{"formula": "Sr3Fe2O7", "sg": "I4/mmm", "xc": "r²SCAN", "bulk modulus [GPa]": 139}
{"formula": "ZnCoFeNb", "sg": "F-43m", "xc": "r²SCAN", "volume [Å³/atom]": 13}
{"formula": "LaRh3B2", "sg": "P6/mmm", "xc": "r²SCAN", "energy of formation [eV/atom]": -0.7}
{"formula": "Ir8Os3Lu5B2", "sg": "Amm2", "xc": "r²SCAN", "volume [Å³/atom]": 16}
{"formula": "FeCs4S2I2", "sg": "Immm", "xc": "r²SCAN", "energy of formation [eV/atom]": -1.4}
{"formula": "calcite CaCO3", "sg": "R-3c", "xc": "r²SCAN", "bulk modulus [GPa]": 83, "experimental value": "bulk modulus = 76.8 GPa (calcite, isotropic polycrystalline average)"}
{"formula": "In2PdY", "sg": "Cmcm", "xc": "r²SCAN", "net moment [μB/atom]": 0.0}
{"formula": "PdLi3", "sg": "Fm-3m", "xc": "the RPA on formation and cohesion (on PBEsol's orbitals)", "formation energy by the RPA [eV per atom]": -0.27, "cohesive energy by the RPA [eV per atom]": 2.25}
{"formula": "WOsKO6", "sg": "Imma", "xc": "r2SCAN+rVV10", "largest altermagnetic splitting [eV]": 0.26, "mean altermagnetic splitting [eV]": 0.030, "lead of the best altermagnetic order over the best other [meV per magnetic atom]": 4.9}
{"formula": "Co4Ba2Ge3As", "sg": "Amm2", "xc": "r²SCAN", "largest atomic moment [μB]": 1.38, "magnetisation [T]": 0.00, "size of the spin polarisation at Fermi level [%]": 0.0, "lead of parallel spins over the best other order [meV per magnetic atom]": -29}
{"formula": "NaOCN", "sg": "R3m", "xc": "r²SCAN", "density [g/cm³]": 1.94, "cohesive energy [eV/atom]": 5.12, "experimental value": "density = 1.937 g/cm³ (F5_1 type)"}
{"formula": "PtK2Cl5", "sg": "P4/mmm", "xc": "HSEsol", "volume [Å³/atom]": 29}